r2SCAN gives a carbon–aluminum defect pair (C_i–Al_C) in diamond (C) (charge -2, Cs symmetry, local vibrational mode: the highest of 5 found about its light atoms, mainly a stretch of C-C) (remark: the defect has a further local mode, which wasn't calculated) a fraction of the mode's kinetic energy localized on the defect's C atom of 0.52, a fraction of the mode's kinetic energy on one C atom 1.32 Å from the defect C atom of 0.44, a fraction of the mode's kinetic energy on one C atom 1.38 Å from the defect C atom of 0.03 and a displacement angle θ relative to ⟨100⟩ (defect C) of 22 °.
r2SCAN gives a hydrogen–vacancy defect pair (H_i–V_Al) in theta-Al2O3 (charge -2, Cs symmetry, local vibrational mode: the only one, mainly a stretch of O-H) a fraction of the mode's kinetic energy localized on the defect's H atom of 0.94 and a fraction of the mode's kinetic energy on one O atom 0.97 Å from the defect H atom of 0.06.